Calculations on interstitial C in monoclinic HfO2 [P21/c] (net spin 1 μB at charge -3 and 0 μB at charge -4, in a metastable form at charge -3) with r2SCAN (remark: one charge is never the lowest (negative U); the same atoms are lower as another defect) yield a mass-weighted structural difference ΔQ = (Σ m<sub>i</sub> ΔR_i²)^½ between charge states -3 and -4 of 4.01 amu^½ Å and a maximum ionic displacement between the -3 and -4 charge states of 0.26 Å.